Formula; Space group; Case; Functional; Result
Mg8ScPt6; R-3; (11-20) surface, 7.7 Å film; HSE06 hybrid DFT; workfunction 3.9 eV
PtPdNi2Si2; P4mm, no. 99; neutral Si antisite on the Pt site, 24-atom cell, from the pure elements; r2SCAN meta-GGA; defect formation enthalpy ΔHf 2.8 eV
NiPS; P21/c, no. 14; (010) face, 5.5 Å film; HSE12s; E_vac − E_VBM 5.6 eV
TaSn2; P3112, no. 151; Al substituting for Sn, 1 in 18; r2SCAN+SOC; mean density of states in a window of roughly ±0.4 eV centred on EF 0.390 states/eV per atom